DFT (PBEsol) predicts that Mg3CdO4 (P3m1) has a second-order elastic constant C13 of 80.62 GPa, a second-order elastic constant C33 of 203.4 GPa, a second-order elastic constant C44 of 29.95 GPa, a Poisson's ratio from the Hill-averaged bulk and shear moduli of 0.357, an isotropic aggregate VP of 6.385 km s⁻¹ and an isotropic aggregate VS of 3.007 km s⁻¹.